{"compound": "gaseous Ir(CNMe)", "system": "name: (methyl isocyanide)iridium", "method": "ωB97M-V//ωB97X-D3(BJ)", "remark": "not checked against measurements; unsure, as CCSD(T) disagrees; includes a large, rough spin-orbit shift", "vertical EA [eV]": -0.01, "EA (adiabatic) [eV]": 0.53, "VDE of the anion [eV]": 0.86}
{"compound": "the gas-phase ion-pair formation e⁻ + ZrClBr → ZrBr⁺ + Cl⁻ + e⁻", "method": "PBE0-D3(BJ)//ωB97X-D3(BJ)", "remark": "not checked against measurements", "thermodynamic energy threshold E_thr at 0 K [eV]": 8.31}
{"compound": "the reaction Ru(acac)2(CO)2(g) + 4 [AlH(CH3)2]2(g) → RuAl6(s) + 2 Al(acac)(CH3)2(g) + 2 CO(g) + 4 H2(g) + 12 CH3(g)", "system": "acac: acetylacetonate", "method": "ωB97M(2) with measured sublimation enthalpies and rev-vdW-DF2's formation energy of the solid", "remark": "the same calculation in ωB97M-V missed its lab check", "heat of reaction at 298 K (ΔH) [eV]": 18.64}
{"compound": "Mo/N-terminated β-Mo₂N(001) with adsorbed MoO(NH₂)", "method": "RPBE//rev-vdW-DF2", "remark": "the same calculation in rev-vdW-DF2 missed its lab check", "reaction energy to form it from solid molybdenum and gaseous NH₃, H₂O and H₂ [eV]": -0.96}
{"compound": "amorphous MoO₃ with 4.1 × 10¹⁴ OH/cm² (model of Mo native oxide)", "system": "reaction OH* + H2 → H* + H2O, 1.46 nm² cell", "method": "r2SCAN+rVV10", "remark": "one patch of a glass that a learned potential made; other bonds change too", "newly formed Mo-H bond length in the product [angstrom]": 1.71}
{"compound": "Ni₅Al₃", "space_group": "Cmmm", "system": "Al antisite on the Ni site (Al_{Ni}), the 4h Ni site, with the a axis shorter than b", "method": "LAK + defect scattering theory", "remark": "not checked against measurements", "Tr(Δρ_0)/(3c) (c → 0) [μΩ cm per at.%]": 25.8}
{"compound": "vertical stack of monolayer HfSe₂ (top) and polar monolayer CuInP₂Se₆ (bottom)", "system": "√3×√3 on 1×1 cells, rotated by 30°, the polar layer strained to fit, as the polar layer's dipole switches from away from HfSe2 to toward it", "method": "HSE06-D3(BJ) on r2SCAN+rVV10 geometries", "remark": "not checked against measurements; probably too large, from the D3 term", "ΔE [meV/Å²]": -2.41}
{"compound": "gas-phase ion-pair formation e⁻ + tBu → CMe2⁺ + CH3⁻ + e⁻", "system": "parent molecule: tert-butyl radical", "method": "B2GP-PLYP-D3(BJ)//ωB97X-D3(BJ)", "remark": "not checked against measurements", "thermodynamic energy threshold E_thr at 0 K [eV]": 11.51}
{"compound": "Al₂O₃", "space_group": "R-3c", "system": "corundum-type structure", "method": "DFT-r2SCAN", "Bader charge of O (on the site beside 4 Al) [e]": -1.68, "Bader charge of Al (on the site beside 6 O) [e]": 2.52}
{"compound": "non-crystalline Ga₂O₃", "system": "Ga atom (bonded to 5 O at 1.80 to 2.22 Å), defect-free, quenched sample 4", "method": "r2SCAN with semicore states", "remark": "such values missed their lab check; a learned potential made the glass", "⁷¹Ga NMR quadrupolar coupling parameter C_Q [MHz]": -31.7}
{"compound": "Sb_Si at the coincidence interface of B20 CoSi(001) with O-terminated α-quartz SiO₂(0001)", "system": "substituting on the most compressed Si site, one solute atom per 1.54 nm², matched at 8:7 surface cells, rotated by 0°, SiO2 strained by 2.9% and 1.8%", "method": "DFT-r2SCAN", "remark": "not checked against measurements; an idealized interface, with no sites tried inside the SiO2; the partner has distorted; the host has moments that may be an artifact; the interface was relaxed in a higher electronic state", "segregation energy E_seg (zero: solute substituting in bulk CoSi, negative: bound) [eV]": -0.48}
{"compound": "vapor-phase elimination of atomic Cl from CoClBr₂ to give CoBr₂", "method": "PBE0-D3(BJ)//ωB97X-D3(BJ)", "remark": "not checked against measurements", "bond dissociation energy (BDE) at 0 K [eV]": 2.00}
{"compound": "(2×1)-reconstructed Si(100) carrying one Cl on every dimer atom", "system": "etch step (*Si)GeCl3 + *Si-Cl → *Si-*Si + GeCl4(g), where the two that stay were already bonded before the step (GeCl4 leaving, with a neighbour's Cl; once the site has reacted with 2 Cl2; Ge in place of the reacting Si atom), 1.18 nm² cell", "method": "HSE06-D3(BJ)//r2SCAN+rVV10", "remark": "r2SCAN+rVV10 missed its lab check on barriers; includes the strain of a crowded layer", "forward barrier measured from an intermediate [eV]": 0.48, "E_a,rev (from an intermediate) [eV]": 0.36, "E_a,overall (largest rise from any state to a later one, incl. desorption) [eV]": 0.48}
{"compound": "gas-phase reaction ZrCl2(NMe2)2 → ZrCl2(NMe2) + NMe2", "method": "a collision-limit estimate on PBE0-D3(BJ)", "remark": "not checked against measurements", "log10 of an upper bound on the high-pressure rate constant in s⁻¹ at 200 °C": -20.3, "log10 of an upper bound on the high-pressure rate constant in s⁻¹ at 300 °C": -13.4, "log10 of an upper bound on the high-pressure rate constant in s⁻¹ at 400 °C": -8.6}
{"compound": "hydrogenated amorphous silicon-carbon alloy (a-SiC:H) with 42 at.% H (model composition Si₄₀C₄₄H₆₀)", "system": "one HF molecule", "method": "transition-state theory on r2SCAN+rVV10", "remark": "not checked against measurements; the glass is a bond-switching model; uncertain by an order of magnitude or more; a real film may be far more permeable", "log10 permeability in mol/(m s Pa) at 200 °C (dilute-gas limit, median of 5 cells)": -22.5, "log10 permeability in mol/(m s Pa) at 400 °C (dilute-gas limit, median of 5 cells)": -20.2}
{"compound": "transition state for diffusion of B into the Ru/Si-terminated CsCl-type RuSi(110) surface", "system": "1.4 B atoms/nm², between its most stable site up to 2.15 Å deep and that 2.15 to 4.3 Å deep", "method": "rev-vdW-DF2", "height of B relative to the top atomic plane of the clean surface [angstrom]": -2.06, "B–Si nearest-neighbour distance [angstrom]": 1.81, "B–Ru nearest-neighbour distance [angstrom]": 1.94, "q_Bader(B) [e]": -0.44}